First-principles data

potassium silver iridium hydride K2AgIrH6 (P-3m1, trigonal) | rev-vdW-DF2 | VRH shear modulus G 11.88 GPa | aggregate Young's modulus Y (VRH) 30.48 GPa | elastic constant C11 37.44 GPa | elastic constant C12 12.17 GPa | elastic constant C13 0.37 GPa
Ag4SSe (P4mm) | BLYP (remark: doubtful: it relaxed to a cell whose proportions differ from the given one's by over 8%) | elastic constant C44 -0.18 GPa
CaLaRu2Sn2 (P4mm), +1.5% biaxial strain in the (001) plane | rev-vdW-DF2 | V/N 25 Å³/atom
bismuth telluride Bi2Te3 (C2/m, monoclinic) | HSE06+D3(BJ) | calculated E_gap 0.9 eV [lab value: Bi2Te3 (R-3m): band gap = 0.15 eV (300 K)]